DFT results

DFT-r2SCAN gives a neutral N vacancy (next to 4 Mo and 2 W) in WMoN2 in Pmm2 (32-atom cell) a near-Fermi-level density of states (DOS, window half-width ≈ 0.4 eV) of 0.454 states/eV per atom. DFT (LDA) gives rhombohedral Al2GaO6Y in R32, rhombohedral (remark: doubtful: it includes the strain energy of another functional's geometry) a formation energy referenced to the R-3c phases of YAlO3 and GaAlO3 of 69.12 meV atom⁻¹. DFT-r2SCAN gives a neutral Y vacancy (site 3 of 3) in Y3Sc2InP6 in P3m1 (48-atom cell) an average outward displacement of the defect's nearest neighbors of 0.050 Å and a largest displacement magnitude among host-lattice atoms of 0.079 Å. TPSS gives a (010)-oriented surface of monoclinic Al5As4GaP2 in Cm, monoclinic (slab thickness = 18.0 Å) (remark: doubtful: it includes the strain energy of another functional's geometry) a surface energy γ of 0.82 J m-2. LAK predicts that a (010)-oriented surface of m-HfO2 (slab thickness = 5.2 Å) (remark: doubtful: it includes the strain energy of another functional's geometry) has a surface energy γ of 2.89 J m-2. DFT-PBEsol predicts that a (110)-oriented surface of tetragonal Au2Mn in I4/mmm, tetragonal (slab thickness = 9.4 Å) has a mean nearest-neighbor separation of 2.736 Å, a film thickness t from the outermost nuclear positions of 7.102 Å and a minimum atomic pair distance r_min of 2.730 Å. MACE-MPA-0 (machine-learned potential) gives the Va_Bi^{0} defect in a sheet of BiCdClO2 (relative to the pure elements, supercell of 20 atoms) a defect formation enthalpy ΔHf of 4.96 eV. DFT-PBE predicts that a (100)-oriented surface of orthorhombic Al3CoNi2 in Cmmm, orthorhombic (slab thickness = 6.1 Å) has a work function Φ of 4.98 eV. DFT (LDA) gives a sheet of monoclinic BiInSe3 in C2/m, monoclinic (2-layer slab) a cleavage energy Ecl of 0.23 J m-2. DFT-PBE gives the Va_O^{0} defect (next to 2 Ti) in tetragonal O6RuSr2Ti in P4/mmm, tetragonal (30-atom host supercell) an average outward displacement of the defect's nearest neighbors of 0.093 Å and a largest displacement magnitude among host-lattice atoms of 0.331 Å. DFT (LDA) predicts that monoclinic HfN3NbTi in C2, monoclinic has a near-Fermi-level density of states (DOS, window half-width ≈ 0.4 eV) of 0.377 states/eV per atom. MACE-MPA-0 (machine-learned potential) predicts that monoclinic N4NbTa3 in Pm, monoclinic has a ΔHf of -0.87 eV atom⁻¹. DFT-PBEsol predicts that the Nb_W defect in tetragonal GeSiW in I4mm, tetragonal (substituted fraction x = 1/9) has a near-Fermi-level density of states (DOS, window half-width ≈ 0.4 eV) of 0.227 states/eV per atom. DFT-PBE predicts that orthorhombic HfTi3 in Imm2, orthorhombic has a theoretical VBM–CBM gap of 0.00 eV. rVV10 gives C substituting for N (site 1 of 2) in BN in P-6m2 (1 in 24) a net spin magnetization integrated over the cell of 1 Bohr magnetons and a largest single-site spin moment (m_max) of 0.212 Bohr magnetons. r²SCAN+rVV10 gives the Va_Nb^{0} defect (site 2 of 2) in orthorhombic MoNb2S8W in Pmm2, orthorhombic (relative to the pure elements, supercell of 24 atoms) a defect formation enthalpy ΔHf of 6.01 eV.